Computed values

When MgMnTiS$_{4}$ (Imma) is calculated with time-dependent r²SCAN, the main peak of electron energy loss by TDDFT is 19.9 eV.

We ran time-dependent r²SCAN on L21 Co$_{2}$MnSi and found that its main peak of electron energy loss by TDDFT is 23.4 eV.

We ran time-dependent r²SCAN on B2 ZrCo (Pm$\bar{3}$m) and found that its main peak of electron energy loss by TDDFT is 18.3 eV.

When MnCoB3 (Cmcm) is calculated with time-dependent r²SCAN, the main peak of electron energy loss by TDDFT is 25.3 eV.

We ran time-dependent r²SCAN on Mn$_{2}$SiO$_{4}$ olivine and found that its main peak of electron energy loss by TDDFT is 23.2 eV.

When perovskite CaTcO$_{3}$ is calculated with time-dependent r²SCAN, the main peak of electron energy loss by TDDFT is 35.1 eV.

We ran time-dependent r²SCAN on FeSi$_{4}$P$_{4}$ (P1) and found that its main peak of electron energy loss by TDDFT is 19.8 eV.

We ran time-dependent r²SCAN on MnTiSe4 (P2/m) and found that its main peak of electron energy loss by TDDFT is 19.9 eV.

When FeSb$_{3}$O$_{7}$ (C222$_{1}$) is calculated with time-dependent r²SCAN, the main peak of electron energy loss by TDDFT is 22.5 eV.

When orthorhombic AuCa₂N (Cmcm) is calculated with time-dependent r²SCAN, the main peak of electron energy loss by TDDFT is 12.1 eV.

We ran time-dependent LDA on In3Al5O12 (Ia-3d) and found that its main peak of electron energy loss by TDDFT is 23.4 eV.

When MnC6H2O4N2·2H2O (P-1) is calculated with time-dependent r²SCAN, the main peak of electron energy loss by TDDFT is 24.2 eV.

When rock-salt ThN is calculated with time-dependent r²SCAN, the main peak of electron energy loss by TDDFT is 32.6 eV.

We ran time-dependent r²SCAN on rutile TiO2 (P42/mnm) and found that its main peak of electron energy loss by TDDFT is 47.8 eV.

We ran time-dependent r²SCAN on AlSiCN (Pmn2$_{1}$) and found that its main peak of electron energy loss by TDDFT is 22.2 eV.

We ran time-dependent LDA on 9R-BaRuO3 (R-3m) and found that its main peak of electron energy loss by TDDFT is 27.5 eV.

We ran time-dependent r²SCAN on zinc-blende BP (F-43m) and found that its main peak of electron energy loss by TDDFT is 22.4 eV.

When Rb$_{2}$RuO$_{4}$ (Pnma) is calculated with time-dependent r²SCAN, the main peak of electron energy loss by TDDFT is 26.4 eV.

We ran time-dependent r²SCAN on Fe$_{5}$Ir$_{7}$ (Cmmm) and found that its main peak of electron energy loss by TDDFT is 30.8 eV.

We ran time-dependent r²SCAN on Hf$_{3}$SiC (Cmcm) and found that its main peak of electron energy loss by TDDFT is 19.5 eV.

We ran time-dependent r²SCAN on GdMo$_{2}$SiC (Cmcm) and found that its main peak of electron energy loss by TDDFT is 19.3 eV.

We ran time-dependent r²SCAN on MnCN$_{2}$ (R$\bar{3}$m) and found that its main peak of electron energy loss by TDDFT is 22.6 eV.

We ran time-dependent r²SCAN on ordered Ga$_{0.75}$Al$_{0.25}$P (P$\bar{4}$3m) and found that its main peak of electron energy loss by TDDFT is 16.6 eV.

When Hf$_{5}$N$_{2}$ (C2/c) is calculated with time-dependent r²SCAN, the main peak of electron energy loss by TDDFT is 19.5 eV.